Calculated properties

GFN1-xTB (tight binding) gives NbMoSe4 (P-3m1) (remark: doubtful: it relaxed to a cell whose proportions differ from the given one's by over 8%) an electronic density of states near the Fermi level (within about 0.4 eV) of 0.557 states/eV per atom.